Calculated properties

Task: estimate the r2SCAN meta-GGA result for MgZn₂ (space group C2/c).
Answer: shortest distance from Zn to its first shell of neighbours 2.694 Å and longest distance from Zn to its first shell of neighbours 3.130 Å

Q: What does r2SCAN meta-GGA give for Pb₅ZnSe₆ (space group C2/m)?
A: The shortest distance from Zn to its first shell of neighbours is 2.450 Å and the longest distance from Zn to its first shell of neighbours is 2.450 Å.